DFT results

According to HISS + one-dimensional multiphonon theory with HSE06 coupling, a B–vacancy defect pair (B_Ga–V_N) in wurtzite gallium(III) nitride (net magnetization 1 μB (q = +2), 0 μB (q = +1), metastable geometry for q = +1) (remark: one charge is never the lowest (negative U); from an extrapolated curve; other routes probably dominate; such values missed their lab check badly, and real capture can be far faster) has a direct multiphonon-emission cross section for conduction-band electron capture at room temperature, q = +2 of 3.4e-21 cm².

According to r2SCAN + one-dimensional multiphonon theory with HSE06 coupling, an Y-for-Ca substitution (Y_Ca) in cubic calcium difluoride (net magnetization 1 μB (q = 0), 0 μB (q = -1), metastable geometry for q = 0) (remark: one charge is never the lowest (negative U); such values missed their lab check badly, and real capture can be far faster) has a direct multiphonon-emission cross section for conduction-band electron capture at room temperature, q = 0 of 1.1e-14 cm².

According to DD-r2SCAN + one-dimensional multiphonon theory with HSE06 coupling, a F–O defect pair (F_i–O_i) in diamond cubic elemental silicon (space group Fd-3m) (net magnetization 1 μB (q = 0), 0 μB (q = -1), metastable geometry for q = 0) (remark: one charge is never the lowest (negative U); from an extrapolated curve; near or past the s-wave limit, so it only shows fast capture; such values missed their lab check badly, and real capture can be far faster) has a direct nonradiative multiphonon hole capture cross section at room temperature, initial charge state -1 of 9e-13 cm².

At the HSE06 + one-dimensional multiphonon theory level, Se on Zn's site in zinc-blende ZnSe (space group F-43m) (net spin 0 μB at charge +2 and 1 μB at charge +1) (remark: the carrier changes its orbital on the way; from an extrapolated curve; other routes probably dominate; such values missed their lab check badly, and real capture can be far faster) shows a direct multiphonon-emission cross section for conduction-band electron capture at room temperature, q = +2 of 3.1e-19 cm², a direct multiphonon-emission cross section for conduction-band electron capture at 150 K, q = +2 of 2.1e-22 cm², a direct multiphonon-emission cross section for conduction-band electron capture at 450 K, q = +2 of 9.2e-18 cm², an electron capture coefficient C_n at room temperature by direct multiphonon capture, initial charge state +2 of 9.9e-12 cm³/s and a local Arrhenius activation energy of the electron-capture cross-section σ_n at about 300 K, trap charge +2 before capture of 0.25 eV.

According to HSE06 + one-dimensional multiphonon theory, a P-site vacancy (V_P) in zinc-blende gallium(III) phosphide (μ_tot(q = +1) = 0 μB, μ_tot(q = 0) = 1 μB) (remark: one charge is never the lowest (negative U); from an extrapolated curve; such values missed their lab check badly, and real capture can be far faster) has a direct nonradiative multiphonon hole capture cross section at room temperature, initial charge state 0 of 4.3e-20 cm², a direct nonradiative multiphonon hole capture cross section at T = 150 K, initial charge state 0 of 3.3e-23 cm², a direct nonradiative multiphonon hole capture cross section at T = 450 K, initial charge state 0 of 1.6e-18 cm², a hole capture coefficient C_p at room temperature by direct multiphonon capture, initial charge state 0 of 6.1e-13 cm³/s and an apparent activation energy E_σ for hole capture at charge 0, from the cross-section near 300 K of 0.26 eV.

According to HSE06 + one-dimensional multiphonon theory, a Mg–vacancy defect pair (Mg_In–V_In) in bixbyite indium sesquioxide (In sites with 6 O ligands, mean bond length 2.18 Å, and 6 O ligands, mean bond length 2.19 Å, net spin moment 3 μB when the charge is +1 and 2 μB when it is 0) (remark: the same atoms are lower as another defect; the carrier changes its orbital on the way; other routes probably dominate; such values missed their lab check badly, and real capture can be far faster) has a direct multiphonon-emission cross section for conduction-band electron capture at room temperature, q = +1 of 1.9e-16 cm², a direct multiphonon-emission cross section for conduction-band electron capture at 150 K, q = +1 of 7.1e-17 cm², a direct multiphonon-emission cross section for conduction-band electron capture at 450 K, q = +1 of 3.7e-16 cm², an electron capture coefficient C_n at room temperature by direct multiphonon capture, initial charge state +1 of 4.7e-09 cm³/s and a local Arrhenius activation energy of the electron-capture cross-section σ_n at about 300 K, trap charge +1 before capture of 0.05 eV.

According to HISS + one-dimensional multiphonon theory with HSE06 coupling, P on Si's site next to a vacancy of N in beta-Si3N4 (space group P63/m) (on the N site with 3 Si neighbours at a mean 1.74 Å, net spin 1 μB at charge +1 and 0 μB at charge 0) (remark: one charge is never the lowest (negative U); such values missed their lab check badly, and real capture can be far faster) has a direct nonradiative multiphonon hole capture cross section at room temperature, initial charge state 0 of 4.1e-17 cm².

According to DD-r2SCAN + one-dimensional multiphonon theory with HSE06 coupling, a P–O defect pair (P_Si–O_i) in alpha-quartz silicon dioxide (space group P3_221) (net magnetization 0 μB (q = +1), 1 μB (q = 0), metastable geometry for q = 0) (remark: a lower electronic state was found; one vibration describes it poorly; from an extrapolated curve; such values missed their lab check badly, and real capture can be far faster) has a direct multiphonon-emission cross section for conduction-band electron capture at room temperature, q = +1 of 1.2e-14 cm².